DFT results

Formula, Symmetry, Case, Method, Net spin on the atom (in its Voronoi cell) [electrons]
4H-SiC, P63mc, "Pd on Si's site, 4H polytype, charge +1, spin 1/2, on the hexagonal site of Si, about C3v symmetry, nucleus: Si with 4 C at 1.86 to 1.88 Å, 1.86 Å from the atom with the most spin, mean of 3 alike", DD-PBE0 on HSE06 geometries, 0.009
monoclinic HfO2, -, "Al substituting for Hf adjacent to Nb substituting for Hf (Al_Hf–Nb_Hf), charge -1, spin 1/2, about C1 symmetry, nucleus: Hf with 7 O at 2.03 to 2.25 Å, 3.38 Å from the atom with the most spin", DD-PBE0 on HSE06 geometries, 0.005